DFT results

When KGdZnTe3 (Cmcm) is calculated with HSE06 hybrid DFT, the calculated band-gap energy is 2.1 eV.
When LiMg2Ag2 (Cmcm) is calculated with r2SCAN meta-GGA, the calculated band-gap energy is 0.0 eV.